Simulation summary

1,2,4-triazole adsorbed on Si(100)-(2×1), with one Cl on each dimer atom, adsorbed as the whole molecule, 0.85 per square nanometre
functional: r2SCAN+rVV10
nearest nonbonded approach of adsorbate N to surface Cl: 3.20 Å
largest change in N-H bond length on adsorption: 0.002 Å
largest adsorption-induced change in N-N bond length: -0.001 Å
largest change in C-N bond length on adsorption: -0.001 Å